optPBE-vdW gives LaYMnRh2 intermetallic (Pmmn) (remark: doubtful: it includes the strain energy of another functional's geometry) a ΔE relative to the Pmmm configuration of -5.360 meV atom⁻¹. vdW-DF3-opt1 predicts that yttrium scandium indium nitride (Y2ScInN4) (Pmm2) (remark: doubtful: it includes the strain energy of another functional's geometry) has a ΔE relative to the Pmmm configuration of -17.40 meV atom⁻¹. PET-OMAD-S (machine-learned potential) gives PbCd2SnSe4 (Pmm2) a ΔE relative to the Pmmm configuration of -25.09 meV atom⁻¹. r2SCAN predicts that Ni2MnFe intermetallic (Pmm2) (remark: doubtful: it includes the strain energy of another functional's geometry) has a ΔE relative to the Pmmm configuration of 39.97 meV atom⁻¹. MACE-MPA-0 (machine-learned potential) gives Ta5Nb5Mn2 (Pmm2) (Pmm2 order with 34% unlike pairs) a ΔE relative to the Pmmm configuration of 0.074 meV atom⁻¹. HSE06 predicts that BiGaInCoLa (P1) (remark: doubtful: it includes the strain energy of another functional's geometry) has a ΔE relative to the Pmmm configuration of 60.49 meV atom⁻¹. HSE06 predicts that Sn2CdPbTeSe3 (Pmm2) (remark: doubtful: it includes the strain energy of another functional's geometry) has a ΔE relative to the Pmmm configuration of 2.170 meV atom⁻¹. RPA@r2SCAN gives hafnium zirconium titanium nitride (HfZr2TiN4) (Pmm2) a ΔE relative to the Pmmm configuration of -8.934 meV atom⁻¹. PBEsol+D3 predicts that Cs4AuH3 (Fmmm) (Fmmm order) (remark: doubtful: it includes the strain energy of another functional's geometry) has a ΔE relative to the Pmmm configuration of -0.070 meV atom⁻¹. PBEsol predicts that Cd3MgS3Se (Fmmm) has a ΔE relative to the Pmmm configuration of -4.294 meV atom⁻¹.